Calculated properties

Formula, Symmetry, Case, Theory, Remark, Result
orthorhombic BeZn₈As₆, Cmm2, temperature: 300, Boltzmann equation in the hybrid HSE06, -, average lattice thermal conductivity at 300 K from the Boltzmann transport equation (HSE06) 1.61 W m-1 K-1; mean fractional phonon linewidth ⟨Γ/ω⟩ at T = 300 K from HSE06 5.2 %; HSE06 coherence fraction κC/(κP + κC) at 300 K 23 %
rhombohedral Tl₂CuZnScTe₄, R3m, "temperature: 600, bands: hse06, carriers: holes, doping: 19", perturbation theory (r²SCAN), -, electronic relative permittivity εel provided to AMSET 10.4
hexagonal TaAlB₄, P6/mmm, -, r2SCAN, -, root mean square Fermi velocity 8.53 10⁵ m/s
monoclinic BP₄O₇N₃, Cc, wavelength: 1064, "at 1064 nm, r²SCAN carried to HSE06's gap by Miller's rule", -, maximum phase-matched effective nonlinear coefficient at 1064 nm 1.42 pm/V; phase-matched figure of merit d_eff²/n³ at 1064 nm 0.46 pm²/V²; powder d_eff (λ = 1064 nm) 1.16 pm/V; largest nonlinear optical coefficient d at 1064 nm with all waves polarised in the same direction 1.71 pm/V
orthorhombic VO (vanadium(II) oxide), Pmmn, -, r²SCAN+U, -, shear modulus μ 105 GPa; tensile modulus 264 GPa
Cs4SnO4, C2/c, -, r2SCAN, -, shear modulus μ 9 GPa; tensile modulus 23 GPa
trigonal Sc₂O₂Te, P-3m1, (01-11) face, r2SCAN, -, work function φ 3.9 eV
rhombohedral YSc(BO₃)₂, R-3, -, G0W0 with spin-orbit coupling, -, calculated VBM–CBM gap 8.0 eV
orthorhombic CuSiO₃ (copper(II) metasilicate), Pnma, temperature: 300, Boltzmann equation in the hybrid HSE06, without scattering by spins, "average lattice thermal conductivity at 300 K from the Boltzmann transport equation (HSE06) 13.53 W m-1 K-1; phonon thermal conductivity κph at 300 K in the direction of poorest heat conduction, calculated with HSE06 9.79 W m-1 K-1; ratio of the largest to the smallest principal lattice thermal conductivity at 300 K calculated with the HSE06 hybrid functional 2.1"
trigonal CaScHf₄Pt₄Cu₂Sn₅Sb, P3m1, temperature: 300, Boltzmann equation in the hybrid HSE06, k-mesh untested, "average lattice thermal conductivity at 300 K from the Boltzmann transport equation (HSE06) 6.45 W m-1 K-1; phonon thermal conductivity κph at 300 K in the direction of poorest heat conduction, calculated with HSE06 2.79 W m-1 K-1; ratio of the largest to the smallest principal lattice thermal conductivity at 300 K calculated with the HSE06 hybrid functional 3"
monoclinic In₈Hf₂O₁₅, C2/c, -, r2SCAN, -, ρ 7.70 g/cm3; ΔE vs. competing phases 136 meV/atom; crystal binding energy relative to isolated atoms 5.12 eV/atom; density of states at the Fermi energy 0.11 per eV per atom
orthorhombic ZnZr₆S₄, Cmcm, -, "r²SCAN, from the optical spectrum", -, free-carrier plasma frequency ωp 2.27 eV